{"compound": "tetragonal ordered Zr0.75Hf0.25O2", "space_group": "P-4m2", "system": "(001) in-plane biaxial strain of +1.5%", "method": "GW (G₀W₀@PBE)", "computed band gap [eV]": 5.34}